Q: What does r2SCAN+rVV10 give for a bilayer of MoSSe (Se-Mo-S from the bottom) on MoSSe (S-Mo-Se from the bottom) with its upper layer shifted 1/6 of the cell's long diagonal from AbA AbA stacking (at +4% biaxial strain, sites lettered from the bottom, anions in capitals, AbA BcB is at 1/3) (remark: not checked against measurements)?
A: The energy relative to AbA BcB stacking is 47.90 meV per unit cell, the distance from the top atomic plane of the lower layer to the bottom atomic plane of the upper layer is 3.615 angstrom and the out-of-plane potential difference (top minus bottom, in vacuum) is -7.7 mV.

Task: estimate the DFT-r2SCAN result for an O atom (bonded to 3 Ga; 2.29 Å from the defect) at an O vacancy (charge +2; the missing O was bonded to 3 Ga; nearest metals Ga at 2.4 Å, Ga at 2.5 Å, Ga at 2.7 Å, Ga at 3.1 Å and Ga at 3.7 Å) in amorphous Ga2O3 (remark: such values missed their lab check; a learned potential made the glass; includes a lasting rearrangement of the glass).
Answer: ¹⁷O QCC (C_Q) 5.47 MHz and asymmetry parameter of the nuclear quadrupole interaction 0.42

Task: estimate the RPBE//rev-vdW-DF2 result for AlFI adsorbed on Al-terminated NiAl(100) (remark: the same calculation in rev-vdW-DF2 missed its lab check; some starts fell apart, so it may be short-lived).
Answer: E_form using solid Al and HF, HI and H2 gases as references -3.40 eV

Q: What does r2SCAN+rVV10 give for ZnEt2 adsorbed on fluorinated hexagonal La2O3(0001), with 15.0 F per nm² (coverage 0.83 per nm², intact) (remark: one of several forms of this termination; the surface is metastable, as it has a lower form)?
A: The surface deformation energy is 0.10 eV, the adsorbate deformation energy is 0.12 eV, the interaction energy between the deformed adsorbate and the deformed surface is -0.97 eV and the non-local van der Waals contribution to the adsorption energy is -0.40 eV.

Q: What does r2SCAN with a full core hole give for an O atom (neighbours Ga at 1.97 Å (which has 6 O), In at 2.06 Å (5 O), In at 2.22 Å (6 O), Ga at 2.30 Å (5 O); 2.05 Å from the defect) at an O vacancy (charge +2; the missing O was bonded to 2 In and 1 Ga; nearest metals In at 2.2 Å, In at 2.2 Å, Ga at 2.9 Å, In at 3.1 Å and Ga at 3.2 Å) in amorphous In-Ga mixed oxide with a molar In-to-Ga ratio of 2:1 (convolved with a 1 eV broadening function, energies calibrated on the observed peak of ZnO) (remark: not checked against measurements; a learned potential made the glass)?
A: The σ_peak (O K-edge absorption, 1st of 3 peaks) is 0.93 Mb, the O K-edge absorption cross section at the 2nd of 3 peaks is 0.63 Mb and the O K-edge XAS peak height (absolute cross section, 3rd of 3 peaks) is 0.73 Mb.

Q: What does rev-vdW-DF2//r2SCAN+rVV10 give for the reaction O-H* + Hf(NMe2)4 → O-Hf(NMe2)3* + HNMe2 (first ligand exchange) on hydroxylated rutile SnO2(110) with 4.7 terminal OH and 4.7 bridging OH per nm² (1.29 nm² slab cell) (remark: not checked against measurements; charge probably enters the slab's conduction band, so it's sensitive to the k-mesh and method; sensitive to the slab's thickness)?
A: The ΔE_rxn from the separated reactants to the separated products is -1.63 eV and the ΔE_des of the gaseous product is 0.26 eV.

Task: estimate the r2SCAN molecular dynamics result for the recoil ejection of H from the surface of initially bare Ge(100), with buckled dimers (p(2×2)), then modified (added HF: 3.1 per nm²) (kick along the outward normal to the H atom, which has 1 H-Ge bond to the surface and lies 0.12 Å below the highest atom, 1.28 nm² cell at 0 K, one trajectory after a recoil of 3.308 eV).
Answer: upward displacement of the H atom at 2.27 fs 0.53 angstrom, upward displacement of the H atom at 5.34 fs 1.05 angstrom, upward displacement of the H atom at 9.99 fs 1.55 angstrom and upward displacement of the H atom at 16.6 fs 2.04 angstrom

Task: estimate the rev-vdW-DF2 result for an ordered monolayer of the carboxylic acid C12H24O3 (R-COOH → RCOO* + H*, R = 11-hydroxyundecyl, H* on a surface anion) on bare AlN(10-10) (3.24 molecules per nm², 1 per cell) (remark: this kind of calculation missed its lab check; such tilts were far too large).
Answer: polar angle of the tail axis measured from the substrate normal 53 degrees

Task: estimate the PBEsol + non-self-consistent spin-orbit coupling on rescaled r2SCAN geometries result for an unsupported 0.69-nm-thick nanosheet with (010) faces, made of palladium monosilicide in Pnma, #62 (conduction along [100] at 300 K, 4 atomic planes thick) (remark: not checked against measurements).
Answer: conductance per unit width in the ballistic limit (Fermi energy shifted by -0.2 eV) 4.45 G₀/nm, conductance per unit width in the ballistic limit (Fermi energy shifted by -0.1 eV) 5.07 G₀/nm, conductance per unit width in the ballistic limit (Fermi energy shifted by +0.1 eV) 4.89 G₀/nm and conductance per unit width in the ballistic limit (Fermi energy shifted by +0.2 eV) 4.69 G₀/nm

Q: What does HSE06 (relaxed in HSE06) give for hydrogen interstitial (H_i) in amorphous In-Ge oxide with In:Ge = 5:1 (remark: a learned potential made the glass; not checked against measurements)?
A: The site-to-site standard deviation of the minimum single-hop proton migration barrier to another O, q = +1 is 0.28 eV.

Task: estimate the r2SCAN+rVV10 result for a freestanding (010)-oriented ZrO2 thin film 6 cation layers thick, cut from the ferroelectric orthorhombic Pca2_1 phase (polar axis: c, adsorbed NH3: 2 per face, cell area: 27 Å²) (remark: not checked against measurements; the lowest empty level may be a vacuum state; sensitive to the arrangement of H; the k-mesh can miss a band edge).
Answer: EA (average of both surfaces) 0.45 eV and calculated VBM–CBM gap (counting any surface states) 4.14 eV

Q: What does ωB97M-V/SMD//B3LYP-D4 give for the aqueous cleavage of the Si-Ge bond of SiH2(GeH3)-GeH3 (a cluster model of SiGe) by HF (4 further explicit waters, etchant at 1 mol/L, associative path) (remark: this method missed its lab check; a structure keeps a stray imaginary mode)?
A: The INT2 electronic energy relative to infinitely separated reactants (bond broken, new substituent on the central atom) is 33.2 kJ/mol.

Q: What does PBEsol on HSE06 geometries give for a defect pair of an interstitial Cu atom and Al-site Ga in α-aluminium oxide in R-3c, #167 (charge 0, spin 1/2, about C3 symmetry, nucleus: O with 3 Al at 1.84 to 2.04 Å and 1 Ga at 1.92 Å, 1.92 Å from the atom with the most spin, mean of 3 alike) (remark: this charge is never the stable one)?
A: The ¹⁷O hyperfine coupling (Axx + Ayy + Azz)/3 is -43.4 MHz, the anisotropic ¹⁷O hyperfine coupling constant b (A∥ = a + 2b) is -5.60 MHz, the CQ(¹⁷O) is 2.62 MHz and the spin-up minus spin-down electron count in the atom's Voronoi cell is 0.036 electrons.

Q: What does r2SCAN ΔSCF on r2SCAN+rVV10 geometries give for an O atom (bonded to H and C; donating an H bond to O) of intact adsorbed 2,2,6,6-tetramethyl-3,5-heptanedione (enol) on Ru(0001), with a quarter layer of O in hcp hollows (2×2) (coverage 0.57 per nm²) (remark: its lab check passed, but had no case like this)?
A: The O 1s BE (vs. EF, one-point calibration to experiment) is 532.76 eV.

Q: What does DFT-r2SCAN give for an O atom (bonded to 4 Zn; 2.61 Å from the defect) at an O vacancy holding one H (charge -1; as H on metal; the missing O was bonded to 1 In and 3 Zn; nearest metals In at 1.6 Å, Zn at 2.0 Å, Zn at 2.0 Å, Zn at 2.2 Å and Zn at 3.1 Å) in amorphous In-Ga-Zn-O (In:Ga:Zn = 2:1:3) (remark: such values missed their lab check; a learned potential made the glass; it may ionize in a larger cell; metals trap two of the electrons, and in HSE06 such forms are almost never as stable as charge +1)?
A: The ¹⁷O QCC (C_Q) is 1.82 MHz and the asymmetry parameter of the nuclear quadrupole interaction is 0.44.

Task: estimate the HSE06-D3(BJ)//r2SCAN+rVV10 result for the reaction NH3(g) + Cl* → NH2* + HCl(g) (exchange with a surface group; the molecule's H atom bonds to the surface group's Cl atom, and the rest of the molecule stays on the surface) at a surface In atom on InN(0001) surface with spectator H adatoms away from the reaction site (θ_H = 0.75 ML, neighbouring In site occupied by H, cell area 1.30 nm²) (remark: not checked against measurements).
Answer: reactant adsorption energy (negative if bound) -1.83 eV and ΔE_rxn from the separated reactants to the separated products 0.85 eV

Task: estimate the PBEsol on HSE06 geometries result for a defect pair of O-site S and Si-site Al in alpha-quartz silicon dioxide in P3_221, #154 (charge 0, spin 1/2, about C1 symmetry, nucleus: O with 2 Si at 1.59 to 1.62 Å, 3.02 Å from the atom with the most spin).
Answer: ¹⁷O hyperfine coupling (Axx + Ayy + Azz)/3 -1.42 MHz, anisotropic ¹⁷O hyperfine coupling constant b (A∥ = a + 2b) -6.03 MHz, CQ(¹⁷O) -4.98 MHz and spin-up minus spin-down electron count in the atom's Voronoi cell 0.036 electrons

Q: What does DFT-r2SCAN give for a defect pair of Si-site Sc and C-site O in 4H-silicon carbide in P6_3mc, #186 (hk configuration, C(h) and Si(k) sites, total magnetic moment 0 μ_B for q = +1 and 1 μ_B for q = 0) (remark: such energies were too low in their lab check)?
A: The vertical optical transition energy for electron ionization at q = 0 is 1.58 eV and the vertical emission energy for radiative capture of a hole by the defect in charge state 0 is 1.02 eV.

Task: estimate the DFT-HSE06 result for a defect pair of Zn on a lattice site and Pt on a lattice site in diamond cubic silicon (lowest-energy structure taken separately for each charge).
Answer: thermodynamic transition level ε(0/-1) relative to the valence band maximum at a hydrostatic volumetric strain of -1.5% 0.973 eV, thermodynamic transition level ε(0/-1) relative to the valence band maximum at a hydrostatic volumetric strain of +1.5% 0.924 eV, defect level (0/-1) above Ev with -2% biaxial strain in the (001) plane, in the energetically preferred orientation 0.824 eV, defect level (0/-1) above Ev with +2% biaxial strain in the (001) plane, in the energetically preferred orientation 0.679 eV, thermodynamic transition level (0/-1) relative to the valence band maximum, uniaxial stress along [110] giving -1% strain, energetically preferred orientation 0.861 eV and thermodynamic transition level (0/-1) relative to the valence band maximum, uniaxial stress along [110] giving +1% strain, energetically preferred orientation 0.844 eV

Task: estimate the r2SCAN+rVV10//rev-vdW-DF2 result for MoO2Cl2(ads) → MoOCl2(ads) + O(ads) on Mo3Si(110) (Si termination, Mo precoverage 17.7 nm⁻²) (simulation cell of 1.35 nm² in the surface plane) (remark: the same calculation in rev-vdW-DF2 missed its lab check on clean surfaces' barriers; the barrier may be far too high, as the path may not begin at the reactant's lowest pose; the clean surface's value is doubtful).
Answer: ΔEa,app (covered − clean), with gas-phase reference states -5.12 eV

Q: What does ωB97M-V/SMD//B3LYP-D4 give for HF2⁻-mediated scission of the Si–Sb bond in SiF3–SbH2 in water (Si:Sb cluster model) (3 added explicit waters, c(etchant) = 1 mol/L, along the associative path) (remark: this method missed its lab check; the vibrations don't confirm a saddle)?
A: The G_rel of the 3rd TS (Si-Sb bond-breaking step, T = 25 °C, zero at isolated reactants) is 3.8 kJ/mol.

Task: estimate the DFT-r2SCAN result for a defect pair of O-site F and Mg-site B in periclase (magnesia) (defect charge of 0).
Answer: QTAIM charge of a single O atom 3.4 Å away from the defect centre -1.66 e, QTAIM charge of a single Mg atom 3.4 Å away from the defect centre 1.66 e, O Bader charge averaged over 2 atoms located 4.0 Å from the center of the defect -1.66 e and QTAIM charge of a single Mg atom 4.2 Å away from the defect centre 1.67 e

Task: estimate the r2SCAN ΔSCF result for Ga-site Pb in wurtzite gallium(III) nitride (charge -1, atom: Pb with 4 N at 2.33 to 2.41 Å, part of the defect) (remark: such values missed their lab check, which had only other elements; the frozen core may make Pb's shifts too large).
Answer: Pb 4f binding energy minus that of lead substituting for gallium in charge state +1 -2.15 eV, initial-state Pb 4f binding-energy shift with respect to the Pb_Ga defect with charge +1 -2.11 eV and final-state contribution to the Pb 4f core-level shift relative to Pb on the Ga site in charge state +1 -0.04 eV

Task: estimate the RPBE result for near-interface O vacancy in SiO2/Ge(001) (0.5 Å into the amorphous SiO2 from interface 1, total charge 0, reaction: Si-Ge + H2O → Si-OH + H-Ge) (remark: one path at one site in one model; may include a change elsewhere in the stack; not checked against measurements).
Answer: energy of reaction (final minus initial state) 0.31 eV

Task: estimate the PBEsol at r2SCAN's lattice result for O on Sb's site in zinc-blende GaSb in F-43m (charge +1, C3v symmetry, local vibrational mode: the 3rd highest of 3, in a phonon gap) (remark: its lab check passed, but had no case like this).
Answer: harmonic vibrational frequency (64-site supercell, single k-point) 170 cm-1

Task: estimate the r2SCAN+rVV10 result for a polar Pca2_1 Hf0.5Zr0.5O2(001) slab between the (110) faces of two molybdenum electrodes shorted together (film 8 cation planes thick, ordered alloy, bcc Mo coherently strained to the film, abrupt single-domain model, polarization relative to cubic fluorite, V for every outermost cation and 1/2 O added per outermost cation at the top interface, polarized away from the top interface) (remark: the same calculation in HSE06 missed its lab check; sensitive to spin).
Answer: n-type SBH (polarization away from the interface) 2.19 eV, Φn (P pointing toward the interface) 1.46 eV, depth of the valence-band maximum below the electrode Fermi level (P away from the interface) 2.43 eV and Schottky barrier for holes ΦBp (P toward the contact) 3.16 eV

Task: estimate the r2SCAN+rVV10 result for a V monomer on Pt(111) (remark: this method missed its lab check on metal adatoms; the program warned about an electronic state; functionals disagree on its spin).
Answer: energy of adsorption from the free atom (negative for stable adsorption) -5.102 eV

Q: What does rev-vdW-DF2 give for the CCHCHCC adsorbate on the Si/Ti-terminated Ti5Si3(0001) facet?
A: The nearest surface Ti distance from adsorbate C is 1.98 angstrom, the nearest surface Si distance from adsorbate C is 2.04 angstrom, the maximum C-C bond length within the adsorbate is 1.45 angstrom and the longest intra-adsorbate C-H bond length is 1.10 angstrom.

Task: estimate the LAK on r2SCAN geometries result for an O atom (bonded to 4 Zn; 2.87 Å from the defect) at interstitial H (charge -1; as H on metal; nearest metals Zn at 1.6 Å, Zn at 1.7 Å, Zn at 2.7 Å, Zn at 2.9 Å and Zn at 3.0 Å) in amorphous Ga-Zn mixed oxide with a molar Ga-to-Zn ratio of 1:5 (remark: such values missed their lab check; a learned potential made the glass; usually not the lowest form at this charge; includes a lasting rearrangement of the glass).
Answer: ¹⁷O QCC (C_Q) -1.79 MHz

Q: What does r2SCAN ΔSCF give for a defect pair of an interstitial N atom and Hf-site Zr in m-hafnium dioxide (charge +1, atom: N with 2 O at 1.46 to 1.51 Å, 1 Zr at 2.16 Å and 1 Hf at 2.45 Å, part of the defect) (remark: such values missed their lab check)?
A: The N 1s binding energy minus that of nitrogen substituting for oxygen in charge state -1 is 5.59 eV, the initial-state N 1s binding-energy shift with respect to the N_O defect with charge -1 is 5.06 eV and the final-state contribution to the N 1s core-level shift relative to N on the O site in charge state -1 is 0.53 eV.

Task: estimate the ωB97M-V//ωB97X-D3(BJ) result for the gas-phase dissociation Te(NH2)(NEt2)⁺ → Te(NEt2) + NH2⁺ (remark: not checked against measurements; the ion is at best metastable).
Answer: dissociation energy at 0 K 6.23 eV

Task: estimate the binary-encounter-Bethe (BEB) theory on G0W0 levels//ωB97X-D3(BJ) result for gaseous AlCl2(OH2) (name: aquadichloroaluminium) (remark: not checked against measurements).
Answer: peak position of the electron-impact ionization cross section 66 eV